Calculated properties

Compound, System, Method, Remark, Adsorption energy difference from the bare surface (positive if weaker) [eV]
NH2 adsorbed on Rh(111) precovered with 1.9 (EtCp) per nm², 1.57 nm² cell, optB88-vdW//rev-vdW-DF2, the same calculation in rev-vdW-DF2 missed its lab check on clean surfaces; the clean surface's cell may differ in width, 0.23
H adatom on Ru(0001) precovered with 15.7 Si atoms per nm², 1.59 nm² surface supercell, rev-vdW-DF2, this method missed its lab check on clean surfaces; the search may have missed a lower arrangement of the layer; the clean surface's cell may differ in width, 0.27
atomic Al adsorbed on Al/Ni-terminated NiAl(110) precovered with 12.2 Al per nm², 1.64 nm² surface supercell, r2SCAN+rVV10//rev-vdW-DF2, the same calculation in rev-vdW-DF2 missed its lab check on clean surfaces; the surface itself rearranges; the clean surface's cell may differ in width, -0.76
MoOCl3 on Cl/Mo(110) at an Cl precoverage of 5.3 atoms/nm², 1.12 nm² surface supercell, rev-vdW-DF2, "this method missed its lab check on clean surfaces; the layer rearranges into a higher form than its reference, and a lower one may exist; it may split as it lands; an adsorbed state may be short-lived", 1.52
"MoCl5 adsorbed on the H-precovered (7.3 nm⁻²), Si-terminated (112) surface of tetragonal MoSi2", 1.24 nm² surface supercell, r2SCAN+rVV10//rev-vdW-DF2, "the same calculation in rev-vdW-DF2 missed its lab check on clean surfaces; the layer rearranges into a higher form than its reference, and a lower one may exist; it may split as it lands; an adsorbed state may be short-lived; it binds differently on the clean surface", 0.78
O3 on O/Ir(111) at an O precoverage of 9.7 atoms/nm², 1.03 nm² surface supercell, r2SCAN+rVV10//rev-vdW-DF2, "the same calculation in rev-vdW-DF2 missed its lab check on clean surfaces; the layer rearranges into a higher form than its reference, and a lower one may exist; it may split as it lands; an adsorbed state may be short-lived; the search may have missed a lower arrangement of the layer", 1.08
Al(C2H5)3 adsorbed on Al-terminated θ-CuAl2(001) precovered with 2.2 dmap per nm², "1.83 nm² cell, dmap: 1-dimethylamino-2-propoxide", optB88-vdW//rev-vdW-DF2, the same calculation in rev-vdW-DF2 missed its lab check on clean surfaces; the surface itself rearranges; it may split as it lands; the clean surface's cell may differ in width; it binds differently on the clean surface, 0.02
SiF adsorbed on the Si-terminated C54-TiSi2(111) surface precovered with 8.8 Si atoms/nm², 1.36 nm² surface supercell, r2SCAN+rVV10//rev-vdW-DF2, the same calculation in rev-vdW-DF2 missed its lab check on clean surfaces; an adsorbed state may be short-lived, 0.26
Ni(CO)3 adsorbed on (111)-oriented NiSi with Ni/Si termination after predeposition of 5.2 Si atoms/nm², 1.16 nm² surface supercell, optB88-vdW//rev-vdW-DF2, the same calculation in rev-vdW-DF2 missed its lab check on clean surfaces; an adsorbed state may be short-lived, 0.26
SiH3SiH2SiH2 adsorbed on Si-terminated CoSi2(111) precovered with 6.3 CH2CHCH2 per nm², 1.12 nm² cell, optB88-vdW//rev-vdW-DF2, "the same calculation in rev-vdW-DF2 missed its lab check on clean surfaces; the surface itself rearranges; the layer rearranges into a higher form than its reference, and a lower one may exist; an adsorbed state may be short-lived; a pose with a barely broken bond is lower; the search may have missed a lower arrangement of the layer", 1.74
atomic Cl adsorbed on Si-terminated NiSi2(111) precovered with 3.3 (EtCp) per nm², 1.54 nm² surface supercell, r2SCAN+rVV10//rev-vdW-DF2, the same calculation in rev-vdW-DF2 missed its lab check on clean surfaces; the layer rearranges into a lower form than its reference; the search may have missed a lower arrangement of the layer; the clean surface's cell may differ in width, 0.34
RuO4 on Al-terminated RuAl(100) with 4.7 preadsorbed C2H5 per nm², 1.07 nm² surface supercell, r2SCAN+rVV10//rev-vdW-DF2, "the same calculation in rev-vdW-DF2 missed its lab check on clean surfaces; the layer rearranges into a higher form than its reference, and a lower one may exist; the surface itself rearranges", 1.34